Compound  Space group  Functional  Theoretical fundamental gap including spin–orbit effects [eV]
ZnIn10Al8SiP20  #1  DFT-HSE06  2.20
K8Sr8PbSn7HBr2Cl36F  #1  DFT-r2SCAN  2.93